First-principles data

With GGA-PBEsol, we obtain for the band of the umbrella of CH3 bonded to C (one mode per cell) at the reacting site after the step O-H* + Hf(MeCp)2Me(OMe) → O-Hf(MeCp)Me(OMe)* + MeCpH on Q³ α-cristobalite SiO₂(101) surface (4.9 SiOH nm⁻²) (in-plane cell area of 1.6 nm²) (remark: such values missed their lab check in r2SCAN+rVV10; the product may have lower forms) a harmonic vibrational frequency of 1340 cm⁻¹.